DFT results

According to PET-OMAD-S (machine-learned potential), rhombohedral ZnHg2MgTe4 [R3m] has a min. optical phonon freq. at Γ (imag. as negative) of 13.47 cm-1, a directionally averaged lattice thermal conductivity κL at 300 K of 0.707 W/m·K, a 300 K lattice thermal conductivity (LTC) transverse to the c axis of 0.898 W/m·K, a lattice thermal conductivity parallel to c (300 K) of 0.324 W/m·K and an isotopically pure lattice thermal conductivity κ_pure at 300 K, averaged over x, y and z of 0.713 W/m·K.
According to SevenNet-l3i5 (machine-learned potential), tetragonal Na5PS [P4/mmm] has a min. optical phonon freq. at Γ (imag. as negative) of 81.18 cm-1.
At the DFT (PBEsol) level, orthorhombic Mg3SnSeTe3 [Pmm2] shows a min. optical phonon freq. at Γ (imag. as negative) of 13.50 cm-1.
At the r2SCAN meta-GGA level, BaHOBr [P63mc] shows a min. optical phonon freq. at Γ (imag. as negative) of 23.63 cm-1, a ⟨ε∞⟩ of 2.842, a directionally averaged long-wavelength refractive index of 1.686 and a ne − no of 0.002.
According to MACE-MPA-0 (machine-learned potential), Pb2GeSiO8 [C2/m] has a min. optical phonon freq. at Γ (imag. as negative) of 68.20 cm-1.
According to MACE-MPA-0 (machine-learned potential), triclinic AgTiF6 [P-1] (ε_biax = +0.5% in the (001) plane) has a min. optical phonon freq. at Γ (imag. as negative) of 41.06 cm-1.
At the DFT (PBEsol) level, YScIn2N4 [P4/mmm] (remark: doubtful: two programs disagree under PBEsol) shows a min. optical phonon freq. at Γ (imag. as negative) of -91.20 cm-1.
According to r2SCAN+D3(BJ), Cs6OTe2 [P-3m1] has a min. optical phonon freq. at Γ (imag. as negative) of 22.83 cm-1, a ⟨ε∞⟩ of 4.090, a directionally averaged long-wavelength refractive index of 2.022 and a ne − no of 0.009.
According to r2SCAN meta-GGA, tetragonal PdLaSi [I41md] (+0.75% [110] uniaxial strain) has a min. optical phonon freq. at Γ (imag. as negative) of 72.94 cm-1.
At the DFT (PBEsol) level, orthorhombic AlV2 [Cmcm] (ε_biax = +2% in the (010) plane) shows a min. optical phonon freq. at Γ (imag. as negative) of 139.5 cm-1.
At the PET-OMAD-S (machine-learned potential) level, cubic Al2NbTi [Fm-3m] shows a min. optical phonon freq. at Γ (imag. as negative) of 170.8 cm-1.
At the PET-MAD-S 1.6 (machine-learned potential) level, trigonal LiRbTeF6 [P312] shows a min. optical phonon freq. at Γ (imag. as negative) of -110.1 cm-1.
According to SevenNet-0+D3(BJ) (machine-learned potential), C5H3ClN2O2 [P1] (at 4 GPa) has a min. optical phonon freq. at Γ (imag. as negative) of 62.92 cm-1.
At the optB88-vdW level, tetragonal CaCs2H2F2 [I4/mmm] shows a min. optical phonon freq. at Γ (imag. as negative) of 55.06 cm-1.
At the HSE06 hybrid DFT level, orthorhombic MoAg2BaS4 [I222] (remark: not the ground state) shows a min. optical phonon freq. at Γ (imag. as negative) of 15.75 cm-1.
At the HSE06 hybrid DFT level, WC-type zirconium monotelluride shows a min. optical phonon freq. at Γ (imag. as negative) of 208.3 cm-1.
According to DFT (PBEsol), cubic YAgMgCa [F-43m] has a min. optical phonon freq. at Γ (imag. as negative) of 73.89 cm-1.
According to DFT (PBEsol), monoclinic SnHgCu2STe3 [Cm] has a min. optical phonon freq. at Γ (imag. as negative) of 36.24 cm-1.
At the HSE06 hybrid DFT level, SnSiC [Imm2] shows a min. optical phonon freq. at Γ (imag. as negative) of 91.68 cm-1.
At the MACE-MPA-0+D3(BJ) (machine-learned potential) level, Mo3S3Se2Te [Cm] (+0.75% biaxial strain in the (001) plane) shows a min. optical phonon freq. at Γ (imag. as negative) of 94.06 cm-1.
At the PET-OMAD-S (machine-learned potential) level, Hf2SiGe [Amm2] shows a min. optical phonon freq. at Γ (imag. as negative) of 95.11 cm-1.
According to r2SCAN meta-GGA, tetragonal BiAg3S4 [I-42m] has a min. optical phonon freq. at Γ (imag. as negative) of 31.85 cm-1.
According to r2SCAN meta-GGA, MnSi2 [P4/mmm] (remark: doubtful: differences from other cells or methods may come from unequal k-meshes, smearings or other settings) has a min. optical phonon freq. at Γ (imag. as negative) of 191.6 cm-1.
According to HSE06 hybrid DFT, orthorhombic Mo6TaTi [Amm2] has a min. optical phonon freq. at Γ (imag. as negative) of 162.3 cm-1.